At the DFT (r2SCAN) level, InTa4(001) (I4/m, #87) (thickness t = 6.9 Å) shows a mean distance to the closest neighbouring atom of 2.709 Å, a film thickness (nucleus to nucleus) of 5.550 Å and a shortest interatomic distance of 2.632 Å.
According to HISS, BaPdSi3(100) (I4mm, #107) (thickness t = 6.6 Å) has a work function of 3.6 eV.
According to DFT (LDA), Mn substituting for Cu (site 1 of 2) in AlCu2InS3Se (P1, #1) (substituted fraction x = 1/8) (remark: doubtful: it includes the strain energy of another functional's geometry) has a substitution energy E_sub of 1.1 eV.
At the r2SCAN+rVV10 level, Hf2Si2Ta(100) (P4/mbm, #127) (thickness t = 13.6 Å) shows a calculated VBM–CBM gap of 0.0 eV.
According to N12, CoNiPdSn4 (P1, #1) has a DOS within ~0.4 eV of E_F of 0.536 states/eV per atom.
According to DFT (PBEsol), SrAuCuGe2 (I-4m2) has a frequency of the lowest Γ-point optical mode (negative values denote imaginary frequencies) of 23.75 cm⁻¹.
According to DFT (PBEsol), Ni3PtSi4 (Pm, #6) has a K_0 of 188 GPa.
At the DFT (PBEsol) level, Y substituting for Mg in Al2MgO4 spinel (substituted fraction x = 1/8) (remark: doubtful) shows a net spin magnetization integrated over the cell of 0.296 μ_B and a max. atomic spin moment m_s of 0.003 μ_B.
According to DFT (r2SCAN), Se substituting for O (site 4 of 4) in MgO4Ti2 (R3m, #160) (substituted fraction x = 1/16) has a lattice parameter along the a axis of 6.012 Å, a c of 15.09 Å, an average bond length at the dopant site (4 nearest neighbors) of 2.481 Å and a relative change in mean atomic volume of 3.097 %.
According to DFT (LDA), Ag2In3 (P4/mbm, #127) has a calculated VBM–CBM gap of 0.0 eV.
According to BEEF-vdW, Pd substituting for Ag (site 3 of 4) in Ag8Ba3 (Immm, #71) (doped with 12.5% palladium) has a DOS within ~0.4 eV of E_F of 0.377 states/eV per atom.
According to hybrid DFT (HSE06), NbTi(110) (P4/mmm, #123) (thickness t = 12.1 Å) has a work function of 4.8 eV.